Calculated properties

CsK2Cu3As2 (space group R-3m) was studied in r2SCAN+rVV10, where its conduction-band effective mass parallel to the ab plane equals 0.32 mₑ and its conduction-band effective mass along c equals 0.47 mₑ.